Formula & Symmetry & Method & Result & experiment \\
\hline
Heusler TmAu$_2$In & No. 225 & DFT (r2SCAN) & 400–700 nm absorption cross section per volume of a sphere in water in the small-particle limit 29 μm²/μm³; 700–1350 nm absorption cross section per volume of a sphere in water in the small-particle limit 2.7 μm²/μm³ & - \\
ScAgAuIn & No. 216 & DFT (r2SCAN) & shortest Ag–In distance 2.91 angstrom; shortest Sc–Ag distance 2.91 angstrom; shortest Sc–Au distance 2.91 angstrom & - \\
Li$_2$ThTe$_3$ & No. 12 & r2SCAN+rVV10 & calculated smallest direct gap 1.64 eV; calculated band gap including spin-orbit coupling 1.50 eV & - \\
antifluorite Be$_2$C & - & DFT (r2SCAN) & shear elastic modulus 243 GPa; Young's modulus E 524 GPa; Poisson's ratio (μ) 0.08; ρ 2.47 g cm⁻³; K 207 GPa; universal elastic anisotropy index 0.15 & Young's modulus = 314.4 GPa (CaF2 type), Poisson's ratio = 0.1, density = 2.42 g/cm³ \\
Cs$_2$CaThTe$_4$ & No. 10 & r2SCAN+rVV10 & hole effective mass along the b axis 0.67 m0; m$_h$* (8° from a*) 1.0 m0; effective mass of holes at 8° to the c-axis 2.6 m0 & - \\
BaVSe$_3$ & No. 36 & r2SCAN+rVV10 & magnetic moment per atom 0.20 μB per atom & - \\
LaGaC & C2/m & DFT (r2SCAN) & number of electrons in occupied 5d states per La atom 1.9; normalized first moment of the occupied La 5d projected density of states about E$_F$ -2.73 eV; number of electrons in occupied 4f states per La atom 0.1; normalized first moment of the occupied La 4f projected density of states about E$_F$ -2.33 eV; number of electrons in occupied 4s states per Ga atom 1.0; normalized first moment of the occupied Ga 4s projected density of states about E$_F$ -6.81 eV & - \\
BaPdIn$_2$ & No. 63 & DFT (r2SCAN) & magnitude of C$_Q$(Pd) 122 MHz; highest nuclear quadrupole resonance frequency of palladium 36.5 MHz; V$_{zz}$(In) 8.73 ×10²¹ V/m²; electric field gradient asymmetry η at the indium nucleus 0.15; magnitude of C$_Q$(In) 163 MHz; highest nuclear quadrupole resonance frequency of indium 27.1 MHz & - \\
Sr$_2$Cu$_2$TeO$_6$Br$_2$ & No. 14 & DFT (r2SCAN) & magnitude of m$_s$(Cu) with SOC 0.62 Bohr magnetons & - \\
C26H38N6Ni & C2/m & r2SCAN + spin-orbit coupling & SOC-induced valence-band spin splitting 0.00 meV; valence-band spin-splitting coefficient α 0.00 eV Å; SOC-induced conduction-band spin splitting 0.00 meV; coefficient α of the linear-in-k spin splitting in the conduction band 0.00 eV Å & - \\
TlTcH2Cl8 & C2/m & r2SCAN+rVV10 & E$_f$ -0.89 eV per atom & - \\
MnAu$_4$Zn$_5$ & No. 123 & DFT (r2SCAN) & ⟨q$_{Bader}$⟩(Mn) 0.56 e; ⟨q$_{Bader}$⟩(Au) -0.67 e; ⟨q$_{Bader}$⟩(Zn) 0.43 e & - \\